Simulation summary

When the etch step (*N)SiF3 + CHF3(g) → *N(CHF2) + SiF4(g) (CHF3 breaking the last Si-N back bond; once the site has reacted with 2 HF) on NH2/NH-terminated β-Si3N4(0001) (6.0 NH2/nm², 6.0 NH/nm²) (1.50 nm² surface cell) is calculated with r2SCAN+rVV10 (remark: not checked against measurements), the E_ads of the reactant (negative if bound) is -0.45 eV, the energy of the separated products relative to the separated reactants is -0.42 eV, the overall reaction energy at the best site identified (reactants and products both separated) is -0.61 eV and the E(adsorbed products) − E(separated reactants) is -0.84 eV.
We ran HSE06-D3(BJ)//r2SCAN+rVV10 on the reaction O-Pd(acac)* + HCOOH → O-Pd(O2CH)* + Hacac (co-reactant's ligand exchange; following O-H* + Pd(acac)2 → O-Pd(acac)* + Hacac; the grafted Pd is bonded to one O and one OH of the surface) on OH-terminated α-cristobalite SiO2(101) with 4.9 OH nm⁻² as single silanols (1.63 nm² supercell) (remark: not checked against measurements) and found that its E_ads before reaction (negative = bound) is -0.88 eV, its energy of the separated products relative to the separated reactants for the best site identified is 0.93 eV and its ΔE_rxn from separated reactants to products still adsorbed on the surface is 0.51 eV.
When the etch step (*Ge)2Ge(OH)2 + HF(g) → (*Ge)GeF(OH)2 + *GeH (HF breaking the Ge-Ge back bond; once the site has reacted with 1 H2O) on (111) surface of germanium with every outermost atom terminated by a single hydrogen atom (1.25 nm² surface cell) is calculated with RPBE//r2SCAN+rVV10 (remark: not checked against measurements), the E_ads of the reactant (negative if bound) is -0.37 eV, the E(product) − E(separated reactants) is 0.25 eV and the reaction energy at the most favourable site found (product relative to separated reactants) is 0.17 eV.